Simulation summary

We ran HSE06 on C_i near the SiO2/4H-SiC(0001) and (000-1) interfaces (structure model 3) (0.6 Å into the amorphous SiO2 from interface 2, the C face, (000-1), of 4H-SiC against SiO2, bonded to 1 C + 1 O at charge +2, bonded to 1 C + 1 H + 2 Si at charge -2) (remark: one site in one model; includes a wider rearrangement of the stack; the defect moves or rebonds away from this site; not converged with the cell's size; this method missed its lab check; includes rebonding) and found that its vertical charge transition level (charge +1 to 0) above the valence-band maximum of 4H-SiC is 2.34 eV, its E(q = 0, geometry of q = +1) − E(q = 0, relaxed geometry) is 1.48 eV and its configuration coordinate displacement ΔQ for the +1/0 transition is 12.9 amu^½ Å.
We ran HSE06 on C at an interstitial site near the interface between (0001)-oriented 4H-SiC and its Al2O3 overlayer (0.6 Å deep in amorphous Al2O3, counted from interface 2 (C face (000-1) of 4H-SiC), coordinated by 1 C and 1 O at charge +2, by 1 Al, 1 C and 1 O at charge -4) (remark: one site in one model; a metastable level; the glass itself may hold the carrier; includes a wider rearrangement of the stack; not converged with the cell's size; this method missed its lab check; includes rebonding) and found that its vertical charge transition level (charge -2 to -3) above the valence-band maximum of 4H-SiC is 3.99 eV, its E(q = -3, geometry of q = -2) − E(q = -3, relaxed geometry) is 1.86 eV and its configuration coordinate displacement ΔQ for the -2/-3 transition is 15.0 amu^½ Å.